Calculated properties

crystal, symmetry, case, functional, remark, ²⁹Si isotropic hyperfine coupling constant [MHz], axial component b of the ²⁹Si hyperfine tensor (A∥ = a + 2b) [MHz]
4H-silicon carbide, -, "pair made of antisite C on the Si sublattice and Sc incorporated on the Si sublattice, 4H polytype, charge 0, spin 1/2, on the hexagonal site of Si and the quasi-cubic site of Si, about Cs symmetry, nucleus: Si with 4 C at 1.84 to 1.88 Å, 1.86 Å from the atom with the most spin, mean of 2 alike", r2SCAN on HSE06 geometries, the isotropic part lacks core polarization, 29.2, 0.57
alpha-quartz silica, -, "pair made of Mg incorporated on the Si sublattice and Mg incorporated on the Si sublattice, charge -1, spin 1/2, about C1 symmetry, nucleus: Si with 4 O at 1.56 to 1.64 Å, 3.88 Å from the atom with the most spin", r2SCAN on HSE06 geometries, the isotropic part lacks core polarization, -3.23, -0.75
diamond cubic Si, Fd-3m, "Al on Si's site next to Se on Si's site, charge 0, spin 1/2, about C3v symmetry, nucleus: Si with 4 Si at 2.35 to 2.36 Å, 5.81 Å from the atom with the most spin, mean of 6 alike", DD-PBE0 on HSE06 geometries, probably depends on the cell's size; the isotropic part lacks core polarization, -18.6, -0.53
beta-silicon nitride, "P6₃/m, No. 176", "pair made of antisite Si on the N sublattice and Ti incorporated on the Si sublattice, charge +2, spin 3/2, on the N site with 3 Si at a mean 1.74 Å, about Cs symmetry, nucleus: Si with 4 N at 1.73 to 1.75 Å, 4.14 Å from the atom with the most spin, mean of 2 alike", HSE06, the ground state is unsure; the isotropic part lacks core polarization, -6.06, -0.50
Si2N2O, Cmc21, "Co on Si's site, charge -1, spin 2, about C1 symmetry, nucleus: Si with 1 O at 1.59 Å and 3 N at 1.73 to 1.74 Å, 3.16 Å from the atom with the most spin", DD-PBE0 on HSE06 geometries, the isotropic part lacks core polarization, -5.20, -0.89
HfSiO4, I41/amd, "Ti on Hf's site, charge -2, spin 1, about Cs symmetry, nucleus: Si with 4 O at 1.60 to 1.64 Å, 3.66 Å from the atom with the most spin, mean of 2 alike", DD-PBE0 on HSE06 geometries, the isotropic part lacks core polarization, -1.86, 0.27